Calculated properties

compound & space group & method & Hill-averaged shear modulus G$_{H}$ [GPa] & Young's modulus E in the Hill approximation [GPa] & Poisson's ratio ν$_{H}$ in the Hill approximation & longitudinal wave velocity of the polycrystalline aggregate [km/s] & S-wave velocity of the polycrystalline material [km/s] & Debye temperature (elastic) [K] \\
\hline
Co2 Ni1 Pt1 & Cmmm, no. 65 & EAM (force field) & 60.54 & 164.6 & 0.360 & 4.587 & 2.148 & 316.6 \\
Co1 Ge4 Ni2 Pd1 & Pm, no. 6 & MACE-MPA-0 (machine-learned potential) & 53.09 & 139.6 & 0.315 & 4.851 & 2.522 & 346.5 \\